1. (0001) 1T-manganese diselenide surface in P-3m1, trigonal, slab: large: the study of adsorption in BEEF-vdW (on RPBE's structures) BEEF-vdW ensemble spread of the O* binding energy 0.17 eV, BEEF-vdW uncertainty in the adsorption energy of OOH 0.23 eV, σ_BEEF-vdW(ΔE_ads(O) − ΔE_ads(OOH)) 0.20 eV
2. (0001) CoNi2 surface in P63/mmc, hexagonal, slab: large: the study of adsorption in BEEF-vdW (on RPBE's structures) BEEF-vdW ensemble spread of the O* binding energy 0.19 eV
3. YB6 in Pm-3m, (111) surface: the study of adsorption in BEEF-vdW (on RPBE's structures) BEEF-vdW ensemble spread of the O* binding energy 0.22 eV
4. (100) LuScAs2 surface in I41/amd, tetragonal: the study of adsorption in BEEF-vdW (on RPBE's structures) BEEF-vdW ensemble spread of the O* binding energy 0.32 eV
5. (0001) Sc3HfHgB7 surface in P-31m, trigonal, slab: large: the study of adsorption in BEEF-vdW (on RPBE's structures) BEEF-vdW ensemble spread of the O* binding energy 0.25 eV
6. IrCuGa2 in Cmme, (110) surface, slab: large: the study of adsorption in BEEF-vdW (on RPBE's structures) BEEF-vdW ensemble spread of the O* binding energy 0.29 eV, BEEF-vdW uncertainty in the adsorption energy of CO 0.19 eV, σ_BEEF-vdW(ΔE_ads(O) − ΔE_ads(CO)) 0.40 eV
7. PbLa2Sb2Te3 in Cmcm, (010) surface: the study of adsorption in BEEF-vdW (on RPBE's structures) BEEF-vdW ensemble spread of the O* binding energy 0.43 eV
8. (010) Pt2GaGe surface in P21/c, monoclinic: the study of adsorption in BEEF-vdW (on RPBE's structures) BEEF-vdW ensemble spread of the O* binding energy 0.39 eV, BEEF-vdW uncertainty in the adsorption energy of CO 0.18 eV, σ_BEEF-vdW(ΔE_ads(O) − ΔE_ads(CO)) 0.54 eV